Simulation summary

Calculations on the reaction O-H* + AlHMe2 → O-AlMe2* + H2 (first ligand exchange) on α-cristobalite SiO2(101) slab with 4.9 single Si–OH groups per square nanometer of surface (computational cell spanning 1.63 nm^2) with HSE06-D3(BJ)//r2SCAN+rVV10 yield a lowest unoccupied energy level of the product slab with respect to vacuum, without any gaseous by-product of -1.51 eV.
With r2SCAN+rVV10//rev-vdW-DF2, we obtain for CH2CH adsorbed on the W(110) surface (remark: the same calculation in rev-vdW-DF2 missed its lab check) a formation energy (reference species: CH4(g), H2(g)) of 0.53 eV.
With r2SCAN, we obtain for N on O's site in amorphous InGaZnO4 of low density (5.53 g/cm³) (Fermi level at the conduction band minimum, against ½N2 and ½O2) (remark: a learned potential made the glass; not checked against measurements, and a related check on crystals missed; a single hole may be bound too weakly) a σ(E_f) over sites, q = 0 of 0.17 eV.
Calculations on LuSi (Cmcm) (off-stoichiometric, +0.2 at.% Lu) with RPBE + dilute-defect thermodynamics (remark: the same calculation in r2SCAN missed its lab check on diffusion in compounds) yield a Q_eff (Lu vacancy, ∥ c, 300 °C), formation plus migration of 5.57 eV, a Q_eff (Si vacancy, ∥ c, 300 °C), formation plus migration of 1.01 eV, an effective activation energy for diffusion along c via the Lu antisite-vacancy pair at 300 °C (formation + migration) of 2.05 eV, an effective diffusion activation energy parallel to c at 300 °C, divacancy mechanism, including formation and migration terms of 4.28 eV, a c-axis effective activation energy for diffusion mediated by Lu interstitials at 300 °C, E_f + E_m of 6.08 eV and a c-axis effective activation energy for diffusion mediated by Si interstitials at 300 °C, E_f + E_m of 5.70 eV.